Simulation summary

- MoGeSi (No. 107): GGA-PBEsol elastic Debye temperature 632.6 K
- SrPtGa (P-6m2): vdW-DF-C09 volume 23.5 Å³ per atom